Computed values

Co3PdSiGe3 [Cm], (010) surface, 5.4 Å thick layer by WC → near-Fermi-level density of states (DOS, window half-width ≈ 0.2 eV) 0.636 states/eV per atom
ScIr2Ga4 [R-3m], (0001) surface, 13.8 Å film by LDA → WF 4.41 eV
ordered WTe1.5S0.5 [Cm] by LDA (remark: doubtful: it includes the strain energy of another functional's geometry) → excess enthalpy over a mechanical mixture of P63/mmc WS2 and P63/mmc WTe2 28.48 meV per atom
SnTa5 [Cmmm] by PET-OMat-S (machine-learned potential) → V/N 18.7 Å³/atom
Ir6MnTi5 [P2/m], (001) surface, 19.8 Å thick layer by r²SCAN (remark: not the ground state) → near-Fermi-level density of states (DOS, window half-width ≈ 0.2 eV) 0.543 states/eV per atom, spin polarisation near the Fermi level -14.01 %, maximum local spin moment 3.990 μ_B
ZrSeTe [Cm] by LDA → calculated energy gap 0.00 eV
Ir3Ge [I4/mcm], neutral vacant Ge site, 32-site supercell by r2SCAN+D3(BJ)-ATM → near-Fermi-level density of states (DOS, window half-width ≈ 0.4 eV) 0.763 states/eV per atom
Sn3Ca9O2 [P-3m1] by r2SCAN+rVV10 → calculated largest gap near EF 0.299 eV, calculated electronic gap between occupied and empty levels 0.299 eV
ZnNiPtTi [I-4m2], substitutional Ta impurity at the Ti site, substitution level 1/8 by vdW-DF3-opt1 → near-Fermi-level density of states (DOS, window half-width ≈ 0.4 eV) 0.741 states/eV per atom
ordered Hf0.5Zr1.5S3 [C2/m], substitutional C impurity at the S site (site 2 of 2), substitution level 1/18 by SevenNet-l3i5 (machine-learned potential) → energy of substitution 2.16 eV
CoY6I10 [P-1] by r2SCAN+rVV10 → calculated largest gap near EF 0.413 eV, calculated electronic gap between occupied and empty levels 0.404 eV
IrNb [P4/mmm], substitutional Rh impurity at the Nb site, 6.25% Rh doping by PBEsol → near-Fermi-level density of states (DOS, window half-width ≈ 0.4 eV) 0.771 states/eV per atom
Cu2LaMgSi2 [C2/m], substitutional Ag impurity at the Cu site, substitution level 1/8 by r²SCAN → near-Fermi-level density of states (DOS, window half-width ≈ 0.4 eV) 0.342 states/eV per atom
Pd8CoFe2 [C2/m] by PBEsol → average distance from Fe to its 12 nearest neighbors 2.667 angstrom
SnS2 [R-3m], sheet, 2 layers by TASK → conduction-band effective mass 0.39 m_0
Fe3Co8Ni2 [C2/m] by PBEsol → average distance from Ni to its 12 nearest neighbors 2.466 angstrom
Ca4Zn3Sn [R-3m], Au substituting for Zn (8-fold site), 1 in 12 by MS-B86bl → near-Fermi-level density of states (DOS, window half-width ≈ 0.4 eV) 0.577 states/eV per atom
Ni5Ir5La2 [Pmmm], substitutional Cu impurity at the Ir site (next to 4 Ir and 4 Ni), substitution level 1/10 by r2SCAN-L (remark: doubtful: it includes the strain energy of another functional's geometry) → energy of substitution 0.58 eV
Mo3Zn2O8 [P6_3mc], substitutional vanadium impurity at the Zn site (4-fold site), substitution level 1/4 by r²SCAN (remark: doubtful: a label or description may not fit the structure that was computed) → total spin magnetic moment of the cell 2.953 μ_B
Zn2Sr2As3 [C2/m], substitutional Ga impurity at the Zn site (site 1 of 2), substitution level 1/12 by HSE06 → calculated largest gap near EF 0.487 eV, calculated electronic gap between occupied and empty levels 0.000 eV
TiSiNbGe3 [C2], neutral vacant Ge site (next to 6 Ge, 2 Nb, 3 Si and 3 Ti), 36-atom supercell, referenced to the pure elements by PBEsol → E_f 1.70 eV
KLiMnCl6 [P312], (11-20) surface, 9.3 Å film by r²SCAN (remark: doubtful: the cell's symmetry or starting geometry may have kept it from a lower structure) → IP 7.24 eV
ZnIr2Hf [Fm-3m] by r²SCAN → V/N 15.4 Å³/atom
SrTe2 [I4/mcm], (100) surface, 13.8 Å thick layer by r2SCAN+SOC (remark: doubtful: it includes the strain energy of another functional's geometry) → γ_surf 0.43 J/m²